B substituting for Si in atomic layer 1 of the interface between amorphous Ti₀.₅₀Si₀.₅₀ and Si (site 3, coordinated by 3 Ti and 3 Si, sample 23) by r2SCAN -> volume change on adding the dopant -7.33 Å³, residual energy following removal of the dopant impurity 0.00053 eV, magnitude of the irreversible volume change left after dopant removal 0.083 Å³
P in a void of the film (site 1, with 1 Ti, 2 Ge and 4 Si as neighbours) at a contact of amorphous Ti0.50(Si,Ge)0.50 on Si0.5Ge0.5, sample 14 by r2SCAN -> volume change on adding the dopant 11.6 Å³, residual energy following removal of the dopant impurity 0.00040 eV, magnitude of the irreversible volume change left after dopant removal 0.10 Å³